AgVO₃·H₂O (Pnma), interstitial silver by r2SCAN+rVV10 with HSE06 band edges (remark: further charges may be stable) => no. of unpaired e⁻ (charge +1) 0.00, no. of unpaired e⁻ (charge 0) 1
monoclinic yttrium orthoniobate, niobium vacancy by r2SCAN with HSE06 band edges => no. of unpaired e⁻ (charge -5) 0.00
ordered Sc₀.₂₅Ga₀.₇₅N (Cm), nitrogen vacancy, at (0.06, 0, 0.71), Wyckoff 2a by r2SCAN with HSE06 band edges (remark: further charges may be stable) => no. of unpaired e⁻ (charge +3) 0.00, no. of unpaired e⁻ (charge +2) 1, no. of unpaired e⁻ (charge +1) 0.00, no. of unpaired e⁻ (charge 0) 1, no. of unpaired e⁻ (charge -1) 0.00
stannite SnHgCu₂Te₄, copper-on-tin antisite defect by r2SCAN+rVV10 with HSE06 band edges (remark: further charges may be stable) => no. of unpaired e⁻ (charge -1) 0.00, no. of unpaired e⁻ (charge -2) 1
andalusite (Al₂SiO₅), interstitial aluminum by r2SCAN with HSE06 band edges (remark: further charges may be stable) => no. of unpaired e⁻ (charge +3) 0.00, no. of unpaired e⁻ (charge +2) 1, no. of unpaired e⁻ (charge +1) 0.00
chalcopyrite Ga2AsP (I-42d), P vacancy by r2SCAN with HSE06 band edges (remark: further charges may be stable) => no. of unpaired e⁻ (charge +1) 0.00, no. of unpaired e⁻ (charge -1) 0.00, no. of unpaired e⁻ (charge -2) 1, no. of unpaired e⁻ (charge -3) 0.00
AlInZnO₄ (Cmcm), substitutional manganese impurity at the zinc site by r2SCAN with HSE06 band edges (remark: further charges may be stable) => no. of unpaired e⁻ (charge +2) 3, no. of unpaired e⁻ (charge +1) 4, no. of unpaired e⁻ (charge 0) 5
ZnMg₂O₃ (P3̄m1), oxygen vacancy, Wyckoff 2d, x = 1/3, y = 2/3, z = 0.83 by r2SCAN with HSE06 band edges (remark: further charges may be stable) => no. of unpaired e⁻ (charge +2) 0.00, no. of unpaired e⁻ (charge +1) 1, no. of unpaired e⁻ (charge 0) 0.00
GaHg₂CuS₄ (I4̄), gallium vacancy by r2SCAN with HSE06 band edges (remark: further charges may be stable) => no. of unpaired e⁻ (charge +3) 0.00, no. of unpaired e⁻ (charge +2) 1, no. of unpaired e⁻ (charge +1) 0.00, no. of unpaired e⁻ (charge 0) 1, no. of unpaired e⁻ (charge -1) 0.00, no. of unpaired e⁻ (charge -3) 0.00
ULi₄O₅ (I4/m), interstitial hydrogen atom by r2SCAN with HSE06 band edges => no. of unpaired e⁻ (charge +1) 0.00, no. of unpaired e⁻ (charge 0) 1
NbOF₃ (niobium oxide trifluoride) (Cmcm), substitutional molybdenum impurity at the niobium site by r2SCAN+rVV10 with HSE06 band edges (remark: further charges may be stable) => no. of unpaired e⁻ (charge +1) 0.00, no. of unpaired e⁻ (charge 0) 1
Cu6NbVTe8 (P-42m), Mg on Cu's site, site 2f at 0.5 0 0.5 by r2SCAN+rVV10 with HSE06 band edges => no. of unpaired e⁻ (charge +1) 0.00, no. of unpaired e⁻ (charge 0) 1, no. of unpaired e⁻ (charge -1) 2
Sr₃TeS₂ (Immm), substitutional lanthanum impurity at the strontium site, 4i site at (0, 0, 0.32) by r2SCAN+rVV10 with HSE06 band edges => no. of unpaired e⁻ (charge +1) 0.00, no. of unpaired e⁻ (charge 0) 1
Ga₂MgSiN₄ (I4̄2m), magnesium vacancy by r2SCAN with HSE06 band edges (remark: further charges may be stable) => no. of unpaired e⁻ (charge +1) 3, no. of unpaired e⁻ (charge 0) 2, no. of unpaired e⁻ (charge -1) 1, no. of unpaired e⁻ (charge -2) 0.00
RhSbS₃ (Pnma), interstitial rhodium by r2SCAN with HSE06 band edges (remark: further charges may be stable) => no. of unpaired e⁻ (charge +3) 0.00, no. of unpaired e⁻ (charge +2) 1, no. of unpaired e⁻ (charge 0) 1, no. of unpaired e⁻ (charge -1) 0.00
Ba5Si2N6 (P212121), interstitial N by r2SCAN with HSE06 band edges => no. of unpaired e⁻ (charge +2) 1, no. of unpaired e⁻ (charge +1) 2, no. of unpaired e⁻ (charge 0) 1, no. of unpaired e⁻ (charge -1) 0.00, no. of unpaired e⁻ (charge -3) 0.00
ZnCd₂Te₂Se (Cmc2₁), zinc vacancy by r2SCAN+rVV10 with HSE06 band edges (remark: further charges may be stable) => no. of unpaired e⁻ (charge 0) 0.00, no. of unpaired e⁻ (charge -1) 1, no. of unpaired e⁻ (charge -2) 0.00
B-tantalum(V) oxide, substitutional chlorine impurity at the oxygen site, 4e site (0, 0.1, 0.25) by r2SCAN with HSE06 band edges (remark: further charges may be stable) => no. of unpaired e⁻ (charge +1) 0.00, no. of unpaired e⁻ (charge 0) 1
Y2ZnO4 (C2/m), interstitial O by r2SCAN with HSE06 band edges => no. of unpaired e⁻ (charge +2) 0.00, no. of unpaired e⁻ (charge 0) 0.00, no. of unpaired e⁻ (charge -1) 1, no. of unpaired e⁻ (charge -2) 0.00
Li₂PtI₆O₁₈ (P3), interstitial lithium by r2SCAN with HSE06 band edges (remark: further charges may be stable) => no. of unpaired e⁻ (charge +1) 0.00, no. of unpaired e⁻ (charge 0) 1
C4H4BrN2NaO3 (C2/c), H vacancy, site 8f at 0.21 0.04 0.23 by r2SCAN+rVV10 with HSE06 band edges => no. of unpaired e⁻ (charge +1) 0.00, no. of unpaired e⁻ (charge 0) 1, no. of unpaired e⁻ (charge -1) 0.00
CsLiSO4 (Pnma), F on O's site, site 4c at 0.04 0.25 0.58 by r2SCAN with HSE06 band edges (remark: The perfect crystal gains by a distortion that a defect or a carrier set off in another calculation, so it is probably unstable at 0 K, and these numbers are for the undistorted form) => no. of unpaired e⁻ (charge +1) 0.00, no. of unpaired e⁻ (charge 0) 1, no. of unpaired e⁻ (charge -1) 0.00
Hf₃Sr₂O₈ (C2/m), oxygen vacancy, 4i site at (0.4, 0, 0.54) by r2SCAN with HSE06 band edges (remark: further charges may be stable) => no. of unpaired e⁻ (charge +2) 0.00, no. of unpaired e⁻ (charge +1) 1, no. of unpaired e⁻ (charge 0) 0.00
β-trilithium tantalate, substitutional fluorine impurity at the oxygen site, 8f site at (0.2, 0.12, 0.37) by r2SCAN with HSE06 band edges (remark: further charges may be stable) => no. of unpaired e⁻ (charge +1) 0.00, no. of unpaired e⁻ (charge 0) 1, no. of unpaired e⁻ (charge -1) 0.00